r2SCAN+rVV10 gives a-In<sub>2</sub>O<sub>3</sub>–HfO<sub>2</sub> (66.7 mol% In<sub>2</sub>O<sub>3</sub>, 33.3 mol% HfO<sub>2</sub>) (remark: a learned potential made the glass; this method failed its lab check; its conductivities tend to be low) a Allen-Feldman thermal conductivity (100 K) of 0.432 W/(m K), a Allen-Feldman thermal conductivity (150 K) of 0.571 W/(m K), a Allen-Feldman thermal conductivity (200 K) of 0.670 W/(m K), a Allen-Feldman thermal conductivity (250 K) of 0.737 W/(m K), a Allen-Feldman thermal conductivity (400 K) of 0.840 W/(m K) and a Allen-Feldman thermal conductivity (500 K) of 0.870 W/(m K).
r2SCAN+rVV10 predicts that a-P<sub>5</sub>Te<sub>49</sub>Se<sub>46</sub> (at.%) (remark: a learned potential made the glass; this method failed its lab check; its conductivities tend to be low) has a Allen-Feldman thermal conductivity (600 K) of 0.136 W/(m K).
r2SCAN+rVV10 predicts that a-HfO<sub>2</sub>–Y<sub>2</sub>O<sub>3</sub>–La<sub>2</sub>O<sub>3</sub> (86.4 mol% HfO<sub>2</sub>, 10.2 mol% Y<sub>2</sub>O<sub>3</sub>, 3.4 mol% La<sub>2</sub>O<sub>3</sub>) (remark: a learned potential made the glass; this method failed its lab check; its conductivities tend to be low) has a Allen-Feldman thermal conductivity (600 K) of 0.997 W/(m K).
r2SCAN+rVV10 predicts that a-In<sub>2</sub>O<sub>3</sub>-SnO<sub>2</sub> (molar ratio 62.6:37.4) (remark: a learned potential made the glass; this method failed its lab check; its conductivities tend to be low) has a Allen-Feldman thermal conductivity (100 K) of 0.435 W/(m K), a Allen-Feldman thermal conductivity (150 K) of 0.569 W/(m K), a Allen-Feldman thermal conductivity (200 K) of 0.663 W/(m K), a Allen-Feldman thermal conductivity (250 K) of 0.728 W/(m K), a Allen-Feldman thermal conductivity (400 K) of 0.826 W/(m K) and a Allen-Feldman thermal conductivity (500 K) of 0.855 W/(m K).
r2SCAN+rVV10 gives amorphous In83Si10W7 oxide (remark: a learned potential made the glass; this method failed its lab check; its conductivities tend to be low) a Allen-Feldman thermal conductivity (600 K) of 0.775 W/(m K).
r2SCAN+rVV10 predicts that a-Ge<sub>29</sub>Se<sub>46</sub>S<sub>25</sub> (at.%) (remark: a learned potential made the glass; this method failed its lab check; its conductivities tend to be low) has a Allen-Feldman thermal conductivity (600 K) of 0.147 W/(m K).
r2SCAN+rVV10 gives a-Ta<sub>2</sub>O<sub>5</sub>–TiO<sub>2</sub>–SiO<sub>2</sub> (63.9 mol% Ta<sub>2</sub>O<sub>5</sub>, 27.9 mol% TiO<sub>2</sub>, 8.2 mol% SiO<sub>2</sub>) (remark: a learned potential made the glass; this method failed its lab check; its conductivities tend to be low) a Allen-Feldman thermal conductivity (600 K) of 0.830 W/(m K).
r2SCAN+rVV10 predicts that a-(B<sub>2</sub>O<sub>3</sub>)<sub>0.425</sub>(Al<sub>2</sub>O<sub>3</sub>)<sub>0.242</sub>(SiO<sub>2</sub>)<sub>0.333</sub> (remark: a learned potential made the glass; this method failed its lab check; its conductivities tend to be low) has a Allen-Feldman thermal conductivity (600 K) of 0.959 W/(m K).
r2SCAN+rVV10 predicts that a-(Ta<sub>2</sub>O<sub>5</sub>)<sub>0.39</sub>(TiO<sub>2</sub>)<sub>0.412</sub>(Nb<sub>2</sub>O<sub>5</sub>)<sub>0.081</sub>(SiO<sub>2</sub>)<sub>0.118</sub> (remark: a learned potential made the glass; this method failed its lab check; its conductivities tend to be low) has a Allen-Feldman thermal conductivity (100 K) of 0.381 W/(m K), a Allen-Feldman thermal conductivity (150 K) of 0.526 W/(m K), a Allen-Feldman thermal conductivity (200 K) of 0.632 W/(m K), a Allen-Feldman thermal conductivity (250 K) of 0.711 W/(m K), a Allen-Feldman thermal conductivity (400 K) of 0.848 W/(m K) and a Allen-Feldman thermal conductivity (500 K) of 0.894 W/(m K).
r2SCAN+rVV10 gives a-Si<sub>62</sub>N<sub>38</sub> (2.332 g/cm3) (remark: a learned potential made the glass; this method failed its lab check; its conductivities tend to be low) a Allen-Feldman thermal conductivity (600 K) of 0.997 W/(m K).
r2SCAN+rVV10 predicts that a-TiO<sub>2</sub>–Al<sub>2</sub>O<sub>3</sub> (90.7 mol% TiO<sub>2</sub>, 9.3 mol% Al<sub>2</sub>O<sub>3</sub>) (remark: a learned potential made the glass; this method failed its lab check; its conductivities tend to be low) has a Allen-Feldman thermal conductivity (100 K) of 0.538 W/(m K), a Allen-Feldman thermal conductivity (150 K) of 0.811 W/(m K), a Allen-Feldman thermal conductivity (200 K) of 1.01 W/(m K), a Allen-Feldman thermal conductivity (250 K) of 1.16 W/(m K), a Allen-Feldman thermal conductivity (400 K) of 1.40 W/(m K) and a Allen-Feldman thermal conductivity (500 K) of 1.47 W/(m K).
r2SCAN+rVV10 predicts that amorphous Ge47S32Se21 (remark: a learned potential made the glass; this method failed its lab check; its conductivities tend to be low) has a Allen-Feldman thermal conductivity (600 K) of 0.218 W/(m K).
r2SCAN+rVV10 gives a-(HfO<sub>2</sub>)<sub>0.788</sub>(Al<sub>2</sub>O<sub>3</sub>)<sub>0.212</sub> (remark: a learned potential made the glass; this method failed its lab check; its conductivities tend to be low) a Allen-Feldman thermal conductivity (100 K) of 0.365 W/(m K), a Allen-Feldman thermal conductivity (150 K) of 0.524 W/(m K), a Allen-Feldman thermal conductivity (200 K) of 0.653 W/(m K), a Allen-Feldman thermal conductivity (250 K) of 0.752 W/(m K), a Allen-Feldman thermal conductivity (400 K) of 0.920 W/(m K) and a Allen-Feldman thermal conductivity (500 K) of 0.975 W/(m K).
r2SCAN+rVV10 gives amorphous Ti85Nb9Pb6 oxide (remark: a learned potential made the glass; this method failed its lab check; its conductivities tend to be low) a Allen-Feldman thermal conductivity (600 K) of 1.28 W/(m K).
r2SCAN+rVV10 gives a-Hf<sub>0.5</sub>Lu<sub>0.39</sub>Si<sub>0.11</sub>O<sub>1.47</sub>N<sub>0.22</sub> (remark: a learned potential made the glass; this method failed its lab check; its conductivities tend to be low) a Allen-Feldman thermal conductivity (100 K) of 0.377 W/(m K), a Allen-Feldman thermal conductivity (150 K) of 0.506 W/(m K), a Allen-Feldman thermal conductivity (200 K) of 0.604 W/(m K), a Allen-Feldman thermal conductivity (250 K) of 0.675 W/(m K), a Allen-Feldman thermal conductivity (400 K) of 0.788 W/(m K) and a Allen-Feldman thermal conductivity (500 K) of 0.823 W/(m K).
r2SCAN+rVV10 gives a-(TiO<sub>2</sub>)<sub>0.742</sub>(Al<sub>2</sub>O<sub>3</sub>)<sub>0.182</sub>(Ta<sub>2</sub>O<sub>5</sub>)<sub>0.075</sub> (remark: a learned potential made the glass; this method failed its lab check; its conductivities tend to be low) a Allen-Feldman thermal conductivity (600 K) of 1.33 W/(m K).
r2SCAN+rVV10 gives a-Si<sub>74</sub>C<sub>26</sub> (2.487 g/cm3) (remark: a learned potential made the glass; this method failed its lab check; its conductivities tend to be low) a Allen-Feldman thermal conductivity (100 K) of 0.408 W/(m K), a Allen-Feldman thermal conductivity (150 K) of 0.584 W/(m K), a Allen-Feldman thermal conductivity (200 K) of 0.694 W/(m K), a Allen-Feldman thermal conductivity (250 K) of 0.762 W/(m K), a Allen-Feldman thermal conductivity (400 K) of 0.855 W/(m K) and a Allen-Feldman thermal conductivity (500 K) of 0.881 W/(m K).
r2SCAN+rVV10 predicts that a-In<sub>2</sub>O<sub>3</sub>–ZnO–SnO<sub>2</sub> (29 mol% In<sub>2</sub>O<sub>3</sub>, 46.5 mol% ZnO, 24.5 mol% SnO<sub>2</sub>) (remark: a learned potential made the glass; this method failed its lab check; its conductivities tend to be low) has a Allen-Feldman thermal conductivity (600 K) of 0.889 W/(m K).
r2SCAN+rVV10 predicts that a-HfO<sub>2</sub>-ZrO<sub>2</sub> (molar ratio 90:10) (remark: a learned potential made the glass; this method failed its lab check; its conductivities tend to be low) has a Allen-Feldman thermal conductivity (600 K) of 1.04 W/(m K).
r2SCAN+rVV10 gives amorphous Al67Hf33 oxide (remark: a learned potential made the glass; this method failed its lab check; its conductivities tend to be low) a Allen-Feldman thermal conductivity (100 K) of 0.382 W/(m K), a Allen-Feldman thermal conductivity (150 K) of 0.591 W/(m K), a Allen-Feldman thermal conductivity (200 K) of 0.760 W/(m K), a Allen-Feldman thermal conductivity (250 K) of 0.889 W/(m K), a Allen-Feldman thermal conductivity (400 K) of 1.11 W/(m K) and a Allen-Feldman thermal conductivity (500 K) of 1.18 W/(m K).
r2SCAN+rVV10 gives a-(SnO<sub>2</sub>)<sub>0.532</sub>(In<sub>2</sub>O<sub>3</sub>)<sub>0.156</sub>(ZrO<sub>2</sub>)<sub>0.312</sub> (remark: a learned potential made the glass; this method failed its lab check; its conductivities tend to be low) a Allen-Feldman thermal conductivity (600 K) of 0.991 W/(m K).
r2SCAN+rVV10 gives a-(Al<sub>2</sub>O<sub>3</sub>)<sub>0.409</sub>(Lu<sub>2</sub>O<sub>3</sub>)<sub>0.165</sub>(HfO<sub>2</sub>)<sub>0.283</sub>(SiO<sub>2</sub>)<sub>0.142</sub> (remark: a learned potential made the glass; this method failed its lab check; its conductivities tend to be low) a Allen-Feldman thermal conductivity (600 K) of 1.02 W/(m K).
r2SCAN+rVV10 predicts that a-(In<sub>2</sub>O<sub>3</sub>)<sub>0.266</sub>(SnO<sub>2</sub>)<sub>0.506</sub>(WO<sub>3</sub>)<sub>0.228</sub> (remark: a learned potential made the glass; this method failed its lab check; its conductivities tend to be low) has a Allen-Feldman thermal conductivity (100 K) of 0.385 W/(m K), a Allen-Feldman thermal conductivity (150 K) of 0.503 W/(m K), a Allen-Feldman thermal conductivity (200 K) of 0.584 W/(m K), a Allen-Feldman thermal conductivity (250 K) of 0.641 W/(m K), a Allen-Feldman thermal conductivity (400 K) of 0.733 W/(m K) and a Allen-Feldman thermal conductivity (500 K) of 0.761 W/(m K).
r2SCAN+rVV10 predicts that a-Ge<sub>50</sub>Te<sub>12</sub>Se<sub>38</sub> (at.%) (remark: a learned potential made the glass; this method failed its lab check; its conductivities tend to be low) has a Allen-Feldman thermal conductivity (100 K) of 0.177 W/(m K), a Allen-Feldman thermal conductivity (150 K) of 0.189 W/(m K), a Allen-Feldman thermal conductivity (200 K) of 0.194 W/(m K), a Allen-Feldman thermal conductivity (250 K) of 0.196 W/(m K), a Allen-Feldman thermal conductivity (400 K) of 0.199 W/(m K) and a Allen-Feldman thermal conductivity (500 K) of 0.200 W/(m K).